β-silicon nitride (#176), boron–hydrogen defect pair (B_Si–H_i)
functional: r2SCAN
metastable acceptor ionization energy (0/-1): 4.33 eV
metastable (-1/-2) charge transition level above the VBM: 2.50 eV

cubic Zn4B6O13 (#217), oxygen interstitial (O_i)
functional: r2SCAN with HSE06 band edges
unpaired electron count at charge +1: 1
unpaired electron count at charge 0: 0.00
unpaired electron count at charge -1: 1
unpaired electron count at charge -2: 0.00

orthorhombic CoMoB (#62), (210) slab, outermost layer B, subsurface Mo
functional: r2SCAN
mean of the two principal surface stresses (tension positive): 3.8 N/m

alpha-germanium monosulfide, sulfur-site vacancy (VS)
functional: DD-RSH-CAM
remark: further charges may be stable
(+2/0) charge transition level above the VBM: 0.57 eV
(+2/0) charge transition level below the CBM: 1.08 eV
acceptor ionization energy (0/-1): 1.09 eV
(0/-1) charge transition level below the CBM: 0.56 eV
(-1/-2) charge transition level above the VBM: 1.21 eV
(-1/-2) charge transition level below the CBM: 0.44 eV

high-temperature Ru2Ge3, (100) slab, outermost layer Ge, subsurface Ge and 2 Ru, from the bulk band edges
functional: r2SCAN
valence band maximum below the vacuum level: 4.61 eV

monoclinic Ba3S4I2 (#15), (11-1) slab, outermost layer I, subsurface S, from the bulk band edges
functional: r2SCAN+rVV10
electron affinity: 2.41 eV

monoclinic CrPdSe4 (#12)
functional: r2SCAN+rVV10
work function of the layer: 5.88 eV
layer thickness d (between outermost atomic centres): 2.98 angstrom
interlayer spacing in the crystal: 5.27 angstrom
minimum interlayer atom–atom distance: 3.29 angstrom

D024 Pd3Ti, neutral palladium-site vacancy (VPd), at (0.5, 0, 0), Wyckoff 6g, in the Pd-rich regime
functional: r2SCAN
E_f (unrelaxed): 2.17 eV
change in net magnetisation: 0.0 μ_B

beta-TiFeH (Pmma), (101) surface, ending in half a plane of H over Fe
functional: r2SCAN
mean of the two principal surface stresses (tension positive): 0.9 N/m

Cs3Tb2DyS6 (C2/m), Dy on Tb's site
functional: DD-RSH-CAM
remark: 4f levels left out
(+2/0) charge transition level above the VBM: 0.52 eV
(+2/0) charge transition level below the CBM: 3.17 eV

monoclinic BaBOF3 (#14), (010) slab, outermost layer F, subsurface Ba, from the bulk band edges
functional: r2SCAN
valence band maximum below the vacuum level: 7.92 eV

trigonal CoMgSrF6 (#163), (10-10) slab, outermost layer a half-occupied layer of Sr2F4, subsurface MgCo
functional: r2SCAN+U
magnetization integrated within the sphere around each topmost Co atom: 2.55 μ_B